Within DFT (LDA), BN3Zn3 [P4/mmm] is found to have a lowest optical phonon frequency at Γ (imaginary shown as negative) of 80.54 cm-1.
CaPt2BP [I4mm] was studied in DFT-PBEsol, where its lowest optical phonon frequency at Γ (imaginary shown as negative) equals 25.06 cm-1.
Within DFT-r2SCAN, AsCa3F3 [P2_1/m] is found to have a volume per atom of 21.4 Å^3/atom.
Within AM05, MgCaO2 [R3m] (at 4 GPa) is found to have a theoretical minimum direct band gap of 3.595 eV.
Within DFT (LDA), BiS2Sb3Te4 [Pm] is found to have a formation energy referenced to the R-3m phases of Bi2Te2S and Sb2Te2S of 2.093 meV/atom.
Within r2SCAN+D3(BJ), Au10MoW [C2/m] is found to have a theoretical bandgap of 0.00 eV.
Within DFT-HSE06, F2TeTh [Pmmn] is found to have a ρ of 8.530 g cm⁻³, a mean nearest-neighbour distance of 2.653 Å, a lattice constant a of 4.192 Å, a b of 5.787 Å, a cell parameter along the c axis of 6.383 Å and a Te-site bond length averaged over the 16 nearest neighbours of 3.439 Å.
Within Stillinger-Weber (force field), CdHgTe4Zn2 [P3m1] is found to have a lowest optical phonon frequency at Γ (imaginary shown as negative) of 32.23 cm-1.
GeO6SiSn [P312] (ε_biax = -1.5% in the (0001) plane) was studied in DFT-HSE06, where its volume per atom equals 9.4 Å^3/atom.
InGa3Al2Sb6 [P3m1] was studied in BLYP, where its volume per atom equals 33.2 Å^3/atom.
Within DFT-PBEsol, Al4As6BGa [Cm] (remark: doubtful) is found to have a relative permittivity εr (electronic contribution, averaged over directions) of 11.05 and a directionally averaged long-wavelength refractive index of 3.324.
Within rev-vdW-DF2, C2Ti3 [P-3m1] (at the lattice parameters of Zr3C2) (remark: doubtful: a control may not isolate what it is meant to, or may not be quite as described) is found to have a N(E) within ~0.2 eV of EF of 0.684 states/eV per atom.
CdMgSTe [Pmm2] (-2.25% biaxial strain in the (100) plane, other dimensions held) was studied in revPBE0, where its theoretical minimum direct band gap equals 2.633 eV.
CaMgCdSb2 [Cm] was studied in DFT-PBEsol, where its volume per atom equals 27.8 Å^3/atom.
AsI4Sb3Te4 [Cm] was studied in DFT (LDA) (remark: doubtful: it includes the strain energy of another functional's geometry), where its formation energy referenced to the P21/m phases of TeAsI and TeSbI equals 6.404 meV/atom.
Within rVV10, Te3SeO8 [Pm] is found to have an electron band mass of 0.95 m₀.